Task: estimate the HSE06 result for the (As_Si + Vac_Si) complex in 4H-silicon carbide (4H polytype, charge -2, spin 1/2, on the quasi-cubic site of Si and the quasi-cubic site of Si, about C1 symmetry, nucleus: C with 4 Si at 1.87 to 1.91 Å, 2.92 Å from the atom with the most spin).
Answer: principal ¹³C hyperfine value (smallest in size) 13.9 MHz, principal ¹³C hyperfine value (middle in size) 14.1 MHz, principal ¹³C hyperfine value (largest in size) 24.4 MHz and core-polarization part of the isotropic ¹³C hyperfine coupling -3.25 MHz

Q: What does HSE06 give for a vacancy of C next to interstitial H in C (space group Fd-3m) (charge 0, spin 3/2, about C3v symmetry, nucleus: C with 4 C at 1.53 to 1.55 Å, 2.39 Å from the atom with the most spin, mean of 9 alike) (remark: a state with opposed spins is lower; not HSE06's ground state)?
A: The principal ¹³C hyperfine value (smallest in size) is 10.0 MHz, the principal ¹³C hyperfine value (middle in size) is 10.1 MHz, the principal ¹³C hyperfine value (largest in size) is 15.8 MHz and the core-polarization part of the isotropic ¹³C hyperfine coupling is -1.74 MHz.